Computed values

Q: What does r2SCAN give for Mg2Ag2BiSb (Imma)?
A: The cell volume per atom is 22.9 Å³ per atom.

Task: estimate the PBEsol result for a Ni-for-Nb substitution in A15 Nb3Ge (1 in 24).
Answer: density of electronic states g(E) within roughly 0.4 eV on either side of the Fermi level 0.917 states/eV per atom